MS2 gives Pb2FeNbO6 [Fm-3m, cubic] (remark: not the ground state) a total magnetic moment per atom of 0.10 μB/atom.

r²SCAN predicts that TaPt2 [Fd-3m] (on the lattice of TaCo2) has a computed energy band gap of 0.00 eV.

GGA-PBEsol gives AgPd2Zn [Fm-3m, cubic] (starting from the I4/mmm structure) (remark: doubtful: differences from other cells or methods may come from unequal k-meshes, smearings or other settings) an isotropic shear modulus μ (Hill approximation) of 38.06 GPa, an isotropic Young's modulus in the Voigt–Reuss–Hill (VRH) scheme of 105.8 GPa, an elastic tensor component C11 of 179.3 GPa, an elastic tensor component C12 of 151.8 GPa and an elastic tensor component C44 of 72.92 GPa.

HSE predicts that In4Ga3P3As4 [R3m] (at 6 GPa) has a computed energy band gap of 1.14 eV.

HSE06+D3 gives tungsten diselenide [P-6m2, hexagonal] ((0001) in-plane biaxial strain of +1.5%) (remark: doubtful) an effective mass of electrons of 0.42 m_e.

r²SCAN predicts that AgAuSn8 [C222, orthorhombic] has a density of states within about 0.2 eV of the Fermi energy of 0.423 states/eV per atom.

OFR2 predicts that In2CaGe [Fm-3m, cubic] has a density of states within about 0.2 eV of the Fermi energy of 0.339 states/eV per atom and an avg. Fermi velocity vF of 9.681 10⁵ m/s.

HSE predicts that Cd3HgS4 [Amm2, orthorhombic] ((010) in-plane biaxial strain of -1.5%) has a computed energy band gap of 1.77 eV.

GGA-PBEsol predicts that double perovskite tricalcium tungstate has a strong optical absorption onset E_onset at 10 μm⁻¹ of 3.624 eV, a reflectance R at λ = 589 nm of 16.44 %, a refractive index at a wavelength of 589 nm of 2.364, an imaginary part of the refractive index at 589 nm of 0.000, a refractive index at a wavelength of 193 nm of 1.937 and an imaginary part of the refractive index at 193 nm of 0.333.

r²SCAN gives Ti12CO3N2 [Cmm2, orthorhombic] (P = 5 GPa) a volume per atom of 12.1 A^3/atom.

BEEF-vdW predicts that nickel germanide [C2/m, monoclinic] has a density of states within about 0.2 eV of the Fermi energy of 0.425 states/eV per atom.

HSE gives SnZnSe2 [P63mc, hexagonal] a computed energy band gap of 1.10 eV.

HSE gives SrLi2Cu [Cmcm, orthorhombic] (remark: without LO-TO splitting) a highest phonon wavenumber at q = 0 (without LO–TO splitting) of 309 cm⁻¹.

GGA-PBEsol predicts that LaCoAs [I41md] (on the lattice of LaPtAs) has a density of states within about 0.2 eV of the Fermi energy of 1.034 states/eV per atom, a spin polarization P close to the Fermi level of -34.59 %, an isotropic shear modulus μ (Hill approximation) of 29.23 GPa, an isotropic Young's modulus in the Voigt–Reuss–Hill (VRH) scheme of 74.29 GPa, an elastic tensor component C11 of 88.93 GPa and an elastic tensor component C12 of 27.62 GPa.

r²SCAN gives Ru4Ni5 [I4/mmm] a volume per atom of 11.9 A^3/atom.

optB88-vdW gives Y6CoBiSb [P-6] (+2% biaxial strain in the (10-10) plane) a computed energy band gap of 0.00 eV.

GGA-PBEsol predicts that Ti2PdNi3Al2 [P3m1, trigonal] (+2% [1-100] uniaxial strain, lateral dimensions fixed) has a density of states within about 0.2 eV of the Fermi energy of 0.723 states/eV per atom, a strain energy of 4.225 meV per atom and an applied uniaxial stress (σ > 0 for tension) of 5.094 GPa.

HSE gives Mo4IrRhCu2 [P4/mmm, tetragonal] ((001) in-plane biaxial strain of -1.5%) a volume per atom of 13.8 A^3/atom.

r²SCAN predicts that Pb5CdSn2S8 [Cm, monoclinic] has an E_f of -0.60 eV atom⁻¹.

LAK predicts that Pb2ZnSnTe4 [P4/mmm] (at 1.5 GPa) has a computed energy band gap of 0.00 eV.

GGA-PBEsol gives KAg2TlSe2 [P-3m1] an elastic tensor component C44 of 14.85 GPa, a νH of 0.300, a vL (polycrystal) of 2.958 km s⁻¹, a speed of sound (shear waves, polycrystal) of 1.582 km s⁻¹ and a θD from elastic constants of 178.2 K.

GGA-PBEsol gives Ce2PdPt5Al4 [Cmmm, orthorhombic] (constrained to the Ca2PdPt5Al4 lattice) a mean nearest-neighbour (NN) spacing of 2.639 Å and an average of the 20 shortest interatomic distances from the Ce site of 3.391 Å.

GFN1-xTB (tight binding) predicts that GeBi6Te10 [R-3m, rhombohedral] ((0001) in-plane biaxial strain of -2.4%) has a strain energy of 5.268 meV per atom and an average in-plane normal stress (+ tensile, − compressive) of -1.197 GPa.

MACE-MPA-0 (machine-learned potential) gives CoNi3 [I4/mmm, tetragonal] a volume per atom of 11.0 A^3/atom.